Simulation summary

Calculations on negative charge carriers (e⁻) in Ti4CaSr3O12 in C2 with HSE06 + spin-orbit coupling yield a Seebeck coefficient at 300 K (doping 1e+18 per cm³) of -589 μV/K, a Seebeck coefficient at 300 K (doping 1e+19 per cm³) of -394 μV/K, a Seebeck coefficient at 300 K (doping 1e+20 per cm³) of -216 μV/K and a Seebeck coefficient at 300 K (doping 1e+21 per cm³) of -88 μV/K.

Calculations on negative charge carriers (e⁻) in ruarsite (RuAsS) in P2_1/c with r2SCAN + spin-orbit coupling (remark: The undoped crystal's own electrons and holes change the coefficient by 10 μV/K or more up to 10¹⁹ per cm³ at 900 K, and the second set's often at heavier doping and lower temperature too. Those values hang on the gap, and on giving electrons and holes the same relaxation time. r2SCAN usually makes a gap too narrow. HSE06 gives these bands a gap of 1.51 eV) yield a Seebeck coefficient at 300 K (doping 1e+18 per cm³) of -569 μV/K, a Seebeck coefficient at 300 K (doping 1e+19 per cm³) of -372 μV/K, a Seebeck coefficient at 300 K (doping 1e+20 per cm³) of -187 μV/K and a Seebeck coefficient at 300 K (doping 1e+21 per cm³) of -83 μV/K.